Calculated properties

EuGe3 (P63/mmc, #194); PBEsol+SOC; electronic density of states near the Fermi level (within about 0.2 eV): 0.635 states/eV per atom; largest local magnetic moment (spin contribution): 6.423 μ_B; largest single-atom μ_orb (magnitude): 0.311 μ_B
SrNbS3 (Pm-3m); BLYP; electronic density of states near the Fermi level (within about 0.2 eV): 0.319 states/eV per atom
B19 MoIr; r2SCAN; electronic density of states near the Fermi level (within about 0.2 eV): 0.652 states/eV per atom; ⟨vF⟩: 5.676 10⁵ m/s
NbWMo2 (Fm-3m, #225); r2SCAN; electronic density of states near the Fermi level (within about 0.2 eV): 0.468 states/eV per atom; ⟨vF⟩: 7.325 10⁵ m/s